r2SCAN+rVV10 with HSE06 band edges gives PrHg(100) (Pm-3m)/Cu2SiS3(010) (Cc) (remark: this method failed a lab check: a barrier's change between two metals on one substrate; 4f levels left out) an electron Schottky barrier of 0.806 eV and a hole Schottky barrier of 1.70 eV.
r2SCAN+rVV10 with HSE06 band edges gives Li(110) (Im-3m)/CuGaSe2(101) (I-42d) (remark: this method failed a lab check: a barrier's change between two metals on one substrate) an electron Schottky barrier of 0.0855 eV and a hole Schottky barrier of 1.28 eV.
r2SCAN+rVV10 with HSE06 band edges gives Pt(100) (Fm-3m)/LaCuOSe(102) (P4/nmm) (remark: this method failed a lab check: a barrier's change between two metals on one substrate) an electron Schottky barrier of 1.92 eV and a hole Schottky barrier of 0.700 eV.
r2SCAN+rVV10 with HSE06 band edges gives Ir(110) (Fm-3m)/As2Te3(100) (C2/m) (remark: this method failed a lab check: a barrier's change between two metals on one substrate) an electron Schottky barrier of 0.297 eV and a hole Schottky barrier of 0.368 eV.
r2SCAN+rVV10 with HSE06 band edges gives Ni3B(001) (Pnma)/Cu2CdSiSe4(110) (Pmn2_1) (remark: this method failed a lab check: a barrier's change between two metals on one substrate) an electron Schottky barrier of 0.474 eV and a hole Schottky barrier of 1.10 eV.
r2SCAN with HSE06 band edges gives Y3Si5 on Ge(001) an electron Schottky barrier of 0.374 eV and a hole Schottky barrier of 0.278 eV.
r2SCAN+rVV10 with HSE06 band edges gives monolayer GeS on Al(110) (remark: the sheet didn't stay whole; this method failed a lab check: a barrier's change between two contacts, against spectra) an electron Schottky barrier of 1.06 eV and a hole Schottky barrier of 1.34 eV.
r2SCAN+rVV10 with HSE06 band edges gives TiTe2(0001) (P-3m1)/ZnPdF6(0001) (R-3) (remark: this method failed a lab check: a barrier's change between two metals on one substrate) an electron Schottky barrier of 0.435 eV and a hole Schottky barrier of 3.47 eV.
r2SCAN+rVV10 with HSE06 band edges gives MoN(11-20) (P6_3mc)/LiNbO2(0001) (P6_3/mmc) (remark: this method failed a lab check: a barrier's change between two metals on one substrate) an electron Schottky barrier of 1.91 eV and a hole Schottky barrier of 0.451 eV.
r2SCAN+rVV10 with HSE06 band edges predicts that Co(100) (Fm-3m)/MgSc2S4(100) (Fd-3m) (remark: this method failed a lab check: a barrier's change between two metals on one substrate) has an electron Schottky barrier of 0.531 eV and a hole Schottky barrier of 2.08 eV.
r2SCAN+rVV10 with HSE06 band edges gives ZrB2(0001) (P6/mmm)/YFeO3(110) (Pnma) (remark: this method failed a lab check: a barrier's change between two metals on one substrate) an electron Schottky barrier of 1.04 eV and a hole Schottky barrier of 2.59 eV.
r2SCAN+rVV10 with HSE06 band edges predicts that Fm-3m Ag(110) on R-3m KBiS2(10-14) (remark: this method failed a lab check: a barrier's change between two metals on one substrate) has an electron Schottky barrier of -0.00573 eV and a hole Schottky barrier of 1.70 eV.
r2SCAN+rVV10 with HSE06 band edges predicts that Zr(0001) (P6_3/mmc)/Al2O3(100) (C2/m) (remark: this method failed a lab check: a barrier's change between two metals on one substrate) has an electron Schottky barrier of 1.60 eV and a hole Schottky barrier of 5.04 eV.
r2SCAN with HSE06 band edges predicts that a MnSi/Ge(111) stack has an electron Schottky barrier of 0.606 eV and a hole Schottky barrier of 0.0469 eV.
r2SCAN+rVV10 with HSE06 band edges predicts that VRh3(100) (Pm-3m)/Ba2In2O5(100) (Ima2) (remark: this method failed a lab check: a barrier's change between two metals on one substrate) has an electron Schottky barrier of 0.703 eV and a hole Schottky barrier of 1.48 eV.
r2SCAN+rVV10 with HSE06 band edges predicts that Cu(100) (Fm-3m)/ZnGa2S4(100) (I-4) (remark: this method failed a lab check: a barrier's change between two metals on one substrate) has an electron Schottky barrier of 1.63 eV and a hole Schottky barrier of 1.94 eV.
r2SCAN with hybrid band edges gives amorphous Y0.9Mg0.1O1.45 on 4H-SiC (remark: a learned potential made the glass; this method failed a lab check: barrier for electrons) a barrier height for electrons going from 4H-SiC to Y0.9Mg0.1O1.45 of -0.118 eV.
r2SCAN+rVV10 with HSE06 band edges predicts that Im-3m Ta(110) on R-3 CaSnO3(10-14) (remark: this method failed a lab check: a barrier's change between two metals on one substrate) has an electron Schottky barrier of 0.819 eV and a hole Schottky barrier of 3.98 eV.
r2SCAN+rVV10 with HSE06 band edges predicts that NbIr(101) (P4/mmm)/HgCdO2(11-1) (C2/m) (remark: this method failed a lab check: a barrier's change between two metals on one substrate) has an electron Schottky barrier of 0.0357 eV and a hole Schottky barrier of 1.81 eV.
r2SCAN+rVV10 with HSE06 band edges gives Pb(111) bonded to YVO4(100) an electron Schottky barrier of 0.274 eV.
r2SCAN+rVV10 with HSE06 band edges gives P6/mmm LaCu2(10-11) on Cmcm SnSe(010) (remark: this method failed a lab check: a barrier's change between two metals on one substrate) an electron Schottky barrier of -0.174 eV and a hole Schottky barrier of 0.664 eV.
r2SCAN+rVV10 with HSE06 band edges predicts that Au(111) on CaF2(111) (fluorite structure) has an electron Schottky barrier of 4.62 eV.
r2SCAN+rVV10 with HSE06 band edges predicts that Pm-3m CuAu3(100) on P41212 TeO2(100) (remark: this method failed a lab check: a barrier's change between two metals on one substrate) has an electron Schottky barrier of 1.84 eV and a hole Schottky barrier of 2.28 eV.
r2SCAN+rVV10 with HSE06 band edges predicts that In(101) bonded to tetragonal zirconia-structured HfO2(101) has an electron Schottky barrier of 1.81 eV.
r2SCAN with HSE06 band edges gives La on Ge(001) (remark: this method failed a lab check: a barrier's change between two contacts on one III–V crystal; this method failed a lab check: a barrier's change between two nitrides or other such compounds on Si or Ge) an electron Schottky barrier of 0.216 eV and a hole Schottky barrier of 0.436 eV.
r2SCAN+rVV10 with HSE06 band edges gives Bi(01-12) (R-3m)/YN(100) (Fm-3m) (remark: this method failed a lab check: a barrier's change between two metals on one substrate) an electron Schottky barrier of 0.300 eV and a hole Schottky barrier of 0.765 eV.
r2SCAN+rVV10 with HSE06 band edges predicts that RuAl(110) bonded to YF3(111) has an electron Schottky barrier of 3.88 eV.
r2SCAN+rVV10 with HSE06 band edges gives Im-3m Nb(110) on Pmn21 Ag3PSe4(010) (remark: this method failed a lab check: a barrier's change between two metals on one substrate) an electron Schottky barrier of 0.898 eV and a hole Schottky barrier of 0.430 eV.
r2SCAN+rVV10 with HSE06 band edges gives V3B4(110) (Immm)/BeTe(110) (F-43m) (remark: this method failed a lab check: a barrier's change between two metals on one substrate) an electron Schottky barrier of 1.41 eV and a hole Schottky barrier of 0.976 eV.
r2SCAN+rVV10 with HSE06 band edges gives the 1L-phosphorene/AuAl2(111) interface (remark: the sheet didn't stay whole; this method failed a lab check: a barrier's change between two contacts, against spectra) an electron Schottky barrier of 0.448 eV and a hole Schottky barrier of 1.07 eV.
r2SCAN+rVV10 with HSE06 band edges predicts that Ag2F(01-11) (P-3m1)/HfO2(111) (Fm-3m) (remark: this method failed a lab check: a barrier's change between two metals on one substrate) has an electron Schottky barrier of 2.74 eV and a hole Schottky barrier of 2.69 eV.
r2SCAN+rVV10 with HSE06 band edges predicts that Pm-3m PdCu3(111) on P63/m Ca5P3O12F(0001) (remark: this method failed a lab check: a barrier's change between two metals on one substrate) has an electron Schottky barrier of 3.77 eV and a hole Schottky barrier of 3.78 eV.